DFT results

BEEF-vdW on rescaled rev-vdW-DF2 geometries predicts that a layer of atomic N on the Si-terminated ZrSi2(021) surface (axes c < a < b, 4.9 N atoms/nm²) (remark: the same calculation in rev-vdW-DF2 missed its lab check on pure metals) has a ⟨E_ads⟩ per N, reference NH3(g) − 3/2 H2(g), negative if exothermic of 0.05 eV.